{"formula": "van der Waals heterostructure of monolayer ZrS2 on polar monolayer Al2Se3 (α-In2Se3 structure)", "case": "1×1 on 1×1 supercell, polar layer strained to match, polarization pointing away from ZrS2, which sits on the sixfold-coordinated side", "xc": "HSE06-D3(BJ) on r2SCAN+rVV10 geometries", "remark": "not checked against measurements", "electrostatic potential step (vacuum above minus below) [V]": -2.044}